First-principles data

Crystal, System, Theory, Remark, Result
"h-La2O3(0001), bare", "etch step Br2(g) → Br and Br, at the surface (Br2 breaking its Br-Br bond), 1.20 nm² supercell", HSE06-D3(BJ)//r²SCAN+rVV10, not checked against measurements, adsorption energy ΔE_ads of the unreacted species (more negative = more strongly bound) -1.28 eV; reaction energy ΔEr (product relative to isolated reactants) -1.28 eV
H/Ge(111), "reaction GeCl2(g) + H* → GeHCl2* (insertion in a surface bond) at a surface Ge atom, surface cell area 1.25 nm²", r²SCAN+rVV10, not checked against measurements, E_ads of the unreacted molecule (negative = bound) -0.52 eV; ΔE_rxn from the separated reactants to the product -1.15 eV
clean InN(000-1) with a 2×2 In-adatom reconstruction, "reaction N2H4(g) → N2H3* + H* (dissociative adsorption; N2H3 goes to the In adatom and H to the N rest atom) at an adatom and the nearest rest atom (bare In and bare N), surface cell area 1.30 nm²", HSE06-D3(BJ)//r²SCAN+rVV10, not checked against measurements, E_ads of the unreacted molecule (negative = bound) -1.55 eV; ΔE_rxn from the separated reactants to the product -2.62 eV
α-cristobalite SiO2(101) surface with 4.9 Si-CH3 groups per nm², "etch step (*O)3Si(CH3) + HCl(g) → (*O)2SiCl(CH3) + *OH (HCl breaking the Si-O back bond), 1.63 nm² supercell", RPBE//r²SCAN+rVV10, not checked against measurements, adsorption energy ΔE_ads of the unreacted species (more negative = more strongly bound) 0.03 eV; reaction energy ΔEr (product relative to isolated reactants) 1.24 eV; product energy relative to the separated reactants at the best site found 0.63 eV